| Formula | Theory | Remark | Result |
|---|---|---|---|
| MgTiO₃ (0001)/hexagonal BN (0001) heterostructure | r2SCAN+rVV10 with HSE06 band edges | - | valence band offset of MgTiO₃ with respect to BN 0.494 eV; conduction band offset of MgTiO₃ with respect to BN 0.243 eV |
| CaNb₂O₄ (010)/RbAgO (100) heterostructure, fit 2 | r2SCAN+rVV10 with HSE06 band edges | - | valence band offset of CaNb₂O₄ with respect to RbAgO 2.43 eV; conduction band offset of CaNb₂O₄ with respect to RbAgO 1.64 eV |
| cubic CdSe (110)/CaF₂ (110) heterostructure | r2SCAN+rVV10 with HSE06 band edges | - | valence band offset of CdSe with respect to CaF₂ 3.63 eV; conduction band offset of CdSe with respect to CaF₂ -4.47 eV |
| SiC (110) (F4̄3m)/SnTe (100) heterostructure | r2SCAN+rVV10 with HSE06 band edges | - | valence band offset of SiC with respect to SnTe -1.55 eV; conduction band offset of SiC with respect to SnTe 0.422 eV |
| Sr₂ZnN₂ (001)/SrTiO₃ (100) heterostructure | r2SCAN+rVV10 with HSE06 band edges | - | valence band offset of Sr₂ZnN₂ with respect to SrTiO₃ 1.11 eV; conduction band offset of Sr₂ZnN₂ with respect to SrTiO₃ -0.608 eV |
| BaSb₂O₆ (112̄0)/SrMg₂N₂ (101̄1) heterostructure | r2SCAN+rVV10 with HSE06 band edges | - | valence band offset of BaSb₂O₆ with respect to SrMg₂N₂ -2.90 eV; conduction band offset of BaSb₂O₆ with respect to SrMg₂N₂ -0.978 eV |
| MgS (100)/AlGaN₂ (100) [wurtzite (11-20)] heterostructure | r2SCAN+rVV10 with HSE06 band edges | - | valence band offset of MgS with respect to AlGaN₂ -0.00768 eV; conduction band offset of MgS with respect to AlGaN₂ -0.562 eV |
| InS (010)/hexagonal CdS (101̄0) heterostructure | r2SCAN+rVV10 with HSE06 band edges | - | valence band offset of InS with respect to CdS 0.440 eV; conduction band offset of InS with respect to CdS 0.136 eV |
| Y₃Al₅O₁₂ (110)/ScNiSb (110) heterostructure | r2SCAN+rVV10 with HSE06 band edges | - | valence band offset of Y₃Al₅O₁₂ with respect to ScNiSb -4.72 eV; conduction band offset of Y₃Al₅O₁₂ with respect to ScNiSb 1.16 eV |
| Pnma SrHfO3(010) on Pa-3 RuS2(100) | r2SCAN+rVV10 with HSE06 band edges | - | valence band offset of SrHfO₃ with respect to RuS₂ -1.23 eV; conduction band offset of SrHfO₃ with respect to RuS₂ 2.76 eV |
| ZnTe (110)/Ba₂BiSbO₆ (101̄4) heterostructure | r2SCAN+rVV10 with HSE06 band edges | - | valence band offset of ZnTe with respect to Ba₂BiSbO₆ 1.71 eV; conduction band offset of ZnTe with respect to Ba₂BiSbO₆ 1.04 eV |
| K₂Se (111)/SrTiO₃ (100) heterostructure | r2SCAN+rVV10 with HSE06 band edges | - | valence band offset of K₂Se with respect to SrTiO₃ 1.74 eV; conduction band offset of K₂Se with respect to SrTiO₃ 1.37 eV |
| P63mc BeO(10-10) on I4/mmm Sr4As2O(110) | r2SCAN+rVV10 with HSE06 band edges | - | valence band offset of BeO with respect to Sr₄As₂O -4.59 eV; conduction band offset of BeO with respect to Sr₄As₂O 3.26 eV |
| KHoS₂ (101̄4)/InP (110) heterostructure | r2SCAN+rVV10 with HSE06 band edges | 4f levels left out | valence band offset of KHoS₂ with respect to InP -0.743 eV; conduction band offset of KHoS₂ with respect to InP 1.05 eV |
| Li₂O (111)/AlN (112̄0) heterostructure | r2SCAN+rVV10 with HSE06 band edges | - | valence band offset of Li₂O with respect to AlN -0.852 eV; conduction band offset of Li₂O with respect to AlN 0.171 eV |
| BaZrN₂ (001)/SrAs (101̄0) heterostructure | r2SCAN+rVV10 with HSE06 band edges | - | valence band offset of BaZrN₂ with respect to SrAs -0.538 eV; conduction band offset of BaZrN₂ with respect to SrAs 0.874 eV |
| SiC (110) (F4̄3m)/SiGe (110) heterostructure | r2SCAN+rVV10 with HSE06 band edges | - | valence band offset of SiC with respect to SiGe -1.90 eV; conduction band offset of SiC with respect to SiGe -0.683 eV |
| KI (110)/KSmS₂ (101̄4) heterostructure | r2SCAN+rVV10 with HSE06 band edges | 4f levels left out | valence band offset of KI with respect to KSmS₂ -0.863 eV; conduction band offset of KI with respect to KSmS₂ 0.756 eV |
| Si (111)/monoclinic BiVO₄ (110) heterostructure | r2SCAN+rVV10 with HSE06 band edges | - | valence band offset of Si with respect to BiVO₄ 2.37 eV; conduction band offset of Si with respect to BiVO₄ 0.347 eV |
| CaF₂ (111)/BAs (110) heterostructure | r2SCAN+rVV10 with HSE06 band edges | - | valence band offset of CaF₂ with respect to BAs -5.67 eV; conduction band offset of CaF₂ with respect to BAs 2.07 eV |
| F-43m BeS(100) on P42/nmc Zn3P2(001) | r2SCAN+rVV10 with HSE06 band edges | - | valence band offset of BeS with respect to Zn₃P₂ -2.40 eV; conduction band offset of BeS with respect to Zn₃P₂ 0.506 eV |
| monoclinic Al₂O₃ (100)/SrO (100) heterostructure | r2SCAN+rVV10 with HSE06 band edges | - | valence band offset of Al₂O₃ with respect to SrO -0.905 eV; conduction band offset of Al₂O₃ with respect to SrO 0.958 eV |
| BaCu₂O₂ (001)/LaCuOSe (102) heterostructure | r2SCAN+rVV10 with HSE06 band edges | - | valence band offset of BaCu₂O₂ with respect to LaCuOSe -0.726 eV; conduction band offset of BaCu₂O₂ with respect to LaCuOSe -0.766 eV |
| P42/mmc PtS(112) on R-3 MnTiO3(10-14) | r2SCAN+rVV10 with HSE06 band edges | - | valence band offset of PtS with respect to MnTiO₃ 1.15 eV; conduction band offset of PtS with respect to MnTiO₃ -0.636 eV |